{"formula": "Al₈N₄P₂SbAs", "sg": "#8", "xc": "PET-OMat-S (machine-learned potential)", "formation energy per atom [eV atom⁻¹]": -0.65}
{"formula": "Ag3CuSe2", "sg": "R32", "xc": "LDA", "formation energy per atom [eV atom⁻¹]": 0.01}
{"formula": "BaLaCuS₂Se", "sg": "#63", "xc": "PET-OMat-S (machine-learned potential)", "formation energy per atom [eV atom⁻¹]": -1.68}
{"formula": "Pt₅Ni₃", "sg": "#119", "xc": "MACE-MPA-0 (machine-learned potential)", "formation energy per atom [eV atom⁻¹]": -0.06}
{"formula": "Mo₃S₄", "sg": "#148", "xc": "MACE-MPA-0 (machine-learned potential)", "formation energy per atom [eV atom⁻¹]": -0.69}
{"formula": "Fe3AlGe2", "sg": "P6/mmm", "case": "spins ferromagnetic", "xc": "r²SCAN", "remark": "doubtful", "formation energy per atom [eV atom⁻¹]": -0.06}
{"formula": "LiNi₅", "sg": "#189", "xc": "r²SCAN", "remark": "doubtful: it includes the strain energy of another functional's geometry", "formation energy per atom [eV atom⁻¹]": 0.07}
{"formula": "Nb15V", "sg": "Cmmm", "xc": "MACE-MPA-0 (machine-learned potential)", "formation energy per atom [eV atom⁻¹]": 0.00}
{"formula": "ScZrTaO₆", "sg": "#102", "xc": "r²SCAN", "formation energy per atom [eV atom⁻¹]": -3.57}
{"formula": "Sr₂CaNSb", "sg": "#74", "xc": "BLYP+D3", "formation energy per atom [eV atom⁻¹]": -1.36}
{"formula": "ordered TaW₀.₅Mo₂.₅", "sg": "#139", "xc": "MS-PBEl", "formation energy per atom [eV atom⁻¹]": -0.13}
{"formula": "La₆GeSb₂", "sg": "#38", "xc": "SevenNet-0 (machine-learned potential)", "remark": "doubtful", "formation energy per atom [eV atom⁻¹]": -0.83}
{"formula": "Ni₃GeS₄", "sg": "#25", "xc": "HSE", "formation energy per atom [eV atom⁻¹]": -0.25}
{"formula": "LiUFe₄Sb₄", "sg": "#65", "xc": "r²SCAN", "formation energy per atom [eV atom⁻¹]": -0.08}
{"formula": "Cd₃SSeTe", "sg": "#44", "xc": "r²SCAN", "formation energy per atom [eV atom⁻¹]": -0.57}
{"formula": "V₂Al₅Fe", "sg": "#115", "xc": "MACE-MPA-0 (machine-learned potential)", "remark": "not the ground state", "formation energy per atom [eV atom⁻¹]": -0.22}
{"formula": "Nb₂Co₃Ag₂", "sg": "#160", "xc": "MACE-MPA-0 (machine-learned potential)", "formation energy per atom [eV atom⁻¹]": 0.31}
{"formula": "GeSb₄Se₇", "sg": "#164", "xc": "GGA-PBEsol", "remark": "doubtful: it includes the strain energy of another functional's geometry", "formation energy per atom [eV atom⁻¹]": -0.26}
{"formula": "In₂PbMo₂O₈", "sg": "#166", "xc": "r²SCAN", "formation energy per atom [eV atom⁻¹]": -1.76}
{"formula": "TiSnPtTe₆", "sg": "#8", "xc": "r²SCAN", "formation energy per atom [eV atom⁻¹]": -0.43}
{"formula": "Al₄ZrGeSe₁₀", "sg": "#38", "xc": "LDA", "remark": "doubtful: it includes the strain energy of another functional's geometry", "formation energy per atom [eV atom⁻¹]": -0.68}
{"formula": "NbSn3Se8", "sg": "P3m1", "xc": "r2SCAN+rVV10", "formation energy per atom [eV atom⁻¹]": -0.54}
{"formula": "Bi₂Ga₂S₃Te₃", "sg": "#160", "xc": "PET-MAD-S 1.6 (machine-learned potential)", "remark": "doubtful: it includes the strain energy of another functional's geometry", "formation energy per atom [eV atom⁻¹]": -0.33}
{"formula": "Ni₂GaS₃", "sg": "#8", "case": "Cm-ordered", "xc": "r²SCAN", "formation energy per atom [eV atom⁻¹]": -0.59}